Calculations on Zn6Se2STe3 [P31m] with Stillinger-Weber (force field) yield a compression modulus of 84 GPa. With GGA-PBE, we obtain for Al4AsP2Sb [Amm2] a compression modulus of 68 GPa. Calculations on RbReN2F2 [C2/c] with PET-MAD-S 1.6 (machine-learned potential) yield a compression modulus of 37 GPa. Calculations on Pt4Ni2Si3 [Amm2] with PET-OMat-S (machine-learned potential) yield a compression modulus of 193 GPa. Calculations on Sc2InGaO6 [R3] with MACE-MPA-0 (machine-learned potential) yield a compression modulus of 167 GPa. With Stillinger-Weber (force field), we obtain for CdHg2Zn3Se6 [Cm] a compression modulus of 60 GPa. Calculations on ferroelectric LiNbO3 with PET-OMat-S (machine-learned potential) yield a compression modulus of 105 GPa. In the lab, it shows a bulk modulus of 112 GPa. With r2SCAN meta-GGA, we obtain for Hf4CN3 [Pm-3m] a compression modulus of 275 GPa.